Calculated properties

## a-InGaZnO (In:Ga:Zn = 2:1:2), O atom (neighbours Zn at 1.97 Å (which has 4 O), In at 2.05 Å (4 O), In at 2.17 Å (6 O), Zn at 2.44 Å (5 O); 2.22 Å from the defect) at an O vacancy (charge +2; the missing O was bonded to 2 In, 1 Ga and 1 Zn; nearest metals Zn at 2.0 Å, Ga at 2.5 Å, In at 2.6 Å, In at 2.7 Å and Ga at 2.8 Å)
r²SCAN results
remark: such values missed their lab check; a learned potential made the glass
¹⁷O QCC (C_Q): -3.71 MHz
η$_{Q}$: 0.79

## gas-phase dissociative electron attachment e⁻ + SiMe3(OtBu) → SiMe3 + OtBu⁻
CCSD(T)//ωB97X-D3(BJ) results
remark: not checked against measurements
reaction threshold energy from thermochemistry at 0 K: 3.27 eV

## HfO2 [Pca21], C on O's site next to Sr on Hf's site, charge -1, at a 3-fold site of O, C1 symmetry, local vibrational mode: the 2nd highest of 2, an asymmetric Hf-C-Hf stretch
r²SCAN results
remark: may lie within the host's longitudinal optical band
fractional contribution of the defect's carbon atom to the kinetic energy of the mode: 0.52
modal KE fraction (nearby O, higher value of 2): 0.09
fractional contribution to the kinetic energy of the mode from one oxygen atom located 1.47 Å from the defect carbon: 0.09
fractional contribution of a nearby oxygen atom to the kinetic energy of the mode (lesser of 2 such contributions): 0.06

## reaction Rh(MeCp)* + H* → Rh* + MeCpH* on Rh(211), MeCpH: 1-methylcyclopentadiene
harmonic transition-state theory on RPBE//rev-vdW-DF2 results
remark: an adsorbate's ring lies on the surface, and has nearly left its metal; the saddle is only one stage's, and another may be higher; the barrier may be too low, as DFT didn't follow the whole path; DFT didn't follow the whole path
log10 of the forward rate constant in s⁻¹ at 200 °C, per site at unit coverages: -6.1
log10 of the forward rate constant in s⁻¹ at 300 °C, per site at unit coverages: -2.9
log10 of the forward rate constant in s⁻¹ at 400 °C, per site at unit coverages: -0.7

## rutile germanium oxide, As incorporated on the Ge sublattice (As$_\text{Ge}$), charge 0, spin 1/2, about D2h symmetry, nucleus: O with 3 Ge at 1.87 to 1.91 Å, 4.42 Å from the atom with the most spin, mean of 8 alike
r2SCAN on HSE06 geometries results
remark: this charge is never the stable one
¹⁷O C$_{Q}$: 7.85 MHz
Voronoi spin population of the atom: 0.006 electrons

## monoclinic ZrO2 [P21/c], Pt on Zr's site, charge -3, spin 1/2, about C1 symmetry, nucleus: Zr with 7 O at 2.08 to 2.31 Å and 1 Pt at 2.79 Å, 2.79 Å from the atom with the most spin
PBEsol on HSE06 geometries results
remark: this charge is never the stable one
Voronoi spin population of the atom: 0.007 electrons

## F on O's site in amorphous In-Ga-Zn oxide (In:Ga:Zn = 1:1:2), at an O site originally bonded to Zn at 1.97 Å, Zn at 2.07 Å, In at 2.13 Å, In at 2.29 Å
HISS results
remark: a learned potential made the glass; not checked against measurements; one site in one model
Fermi level, counted upwards from the conduction band minimum, at which the ion takes two electrons and parts into a neutral O vacancy and a distant ion (charge +1): 0.32 eV

## Al$_{2}$SbAs [P$\bar{4}$m2, no. 115], Au incorporated on the Al sublattice (Au$_\text{Al}$), ordered phase of the alloy
HSE06 results
full width at half maximum of the emission band at room temperature for hole capture at charge -1: 0.20 eV

## reaction CoCp(CO)2* → CoCp(CO)* + CO* on Si-terminated CoSi2(111) precovered with 6.1 Co per nm², surface cell area 1.49 nm²
harmonic transition-state theory on optB88-vdW//rev-vdW-DF2 results
remark: the same calculation in rev-vdW-DF2 missed its lab check on clean surfaces' barriers; an adsorbed state may be short-lived; it may split as it lands; may be too fast, as any rise to the separated fragments isn't counted
decadic logarithm of the forward rate coefficient in s⁻¹ at 200 °C: 11.1
decadic logarithm of the forward rate coefficient in s⁻¹ at 300 °C: 11.5
decadic logarithm of the forward rate coefficient in s⁻¹ at 400 °C: 11.7

## a single Ti adatom on Pt(111) under 1.5% of biaxial compression
r2SCAN+rVV10 results
remark: the program warned about an electronic state
nearest-neighbour distance to Pt at the preferred adsorption site: 2.32 Å
perpendicular height over the clean surface's highest atom, in the most favorable site: 1.72 Å
Bader charge q in the most favorable site: 1.46 e
magnitude of the Hirshfeld atomic spin population N↑ − N↓ of the adatom at the minimum-energy site: 0.00 μB
ΔE(hcp − fcc): -0.027 eV

## the reaction SiBr2I2* → SiBrI2* + Br* on Si-terminated Mo5Si3(110)
harmonic transition-state theory on r2SCAN+rVV10//rev-vdW-DF2 results
remark: the same calculation in rev-vdW-DF2 missed its lab check on barriers; a much lower path may exist; DFT didn't follow the whole path
decadic logarithm of the forward rate coefficient in s⁻¹ at 200 °C: -5.5
decadic logarithm of the forward rate coefficient in s⁻¹ at 300 °C: -2.3
decadic logarithm of the forward rate coefficient in s⁻¹ at 400 °C: 0.0
log10 of the reverse rate coefficient in s⁻¹ per surface site at 300 °C, for unit coverages of the reacting species: -5.4
log₁₀ of the surface reaction probability per collision from the gas phase at 300 °C: -0.1

## reaction Ru(tmm)(CO)3(g) + 6 O2(g) → Ru(s) + 5 CO2(g) + 2 CO(g) + 3 H2O(g), tmm: trimethylenemethane
optB88-vdW//rev-vdW-DF2 results
remark: this method missed its lab check, putting depositions too far uphill
electronic contribution to the reaction energy: -23.94 eV
free energy change of the reaction at 200 °C, 1 bar of each gas: -25.71 eV
free energy change of the reaction at 300 °C, 1 bar of each gas: -26.09 eV
free energy change of the reaction at 400 °C, 1 bar of each gas: -26.48 eV